C10H9N3 (P-1), at 2 GPa by rVV10 (remark: doubtful) => CBM effective mass 6.95 m_e